Calculated properties

ωB97M-V/SMD//B3LYP-D4 gives the third transition state in the aqueous cleavage of the Si-Si bond of Si(OH)2F-SiH3 (a cluster model of silicon) by F⁻ (3 further explicit waters, etchant at 1 mol/L, associative path; at this point: H transfer) an intrinsic atomic orbital partial charge on the central silicon atom of 2.02 e and a partial charge on the leaving silicon from intrinsic atomic orbital analysis of -0.10 e. ωB97M-V/SMD//B3LYP-D4 gives the third transition state in the aqueous cleavage of the Si-Ge bond of SiH2(OH)-Ge(SiH3)3 (a cluster model of SiGe) by water (3 further explicit waters, in pure water, associative path; at this point: H transfer) an intrinsic atomic orbital partial charge on the central silicon atom of 1.39 e and a partial charge on the leaving germanium from intrinsic atomic orbital analysis of -0.43 e. ωB97M-V/SMD//B3LYP-D4 gives the second intermediate in the aqueous cleavage of the Si-Ge bond of SiH(OH)2-GeH3 (a cluster model of SiGe) by water (3 further explicit waters, in pure water, associative path; at this point: with the bond broken and a new group on the center) an intrinsic atomic orbital partial charge on the central silicon atom of 1.68 e and a partial charge on the leaving germanium from intrinsic atomic orbital analysis of -0.35 e. ωB97M-V/SMD//B3LYP-D4 predicts that the third transition state in the aqueous cleavage of the Si-Si bond of Si(OH)F2-SiH3 (a cluster model of silicon) by F⁻ (3 further explicit waters, etchant at 1 mol/L, associative path; at this point: 2 H transfers) has an intrinsic atomic orbital partial charge on the central silicon atom of 2.10 e and a partial charge on the leaving silicon from intrinsic atomic orbital analysis of -0.28 e.